Computed values

We ran r2SCAN+rVV10 on SiH3 adsorbed on a free monolayer of MoS2 (coverage 0.72 per nm², intact) (remark: the gap nearly closes, so it's sensitive to the cell and method) and found that its shortest Si_ads–S_surf bond distance is 2.19 angstrom and its largest change in Si–H bond distance upon adsorption is -0.006 angstrom.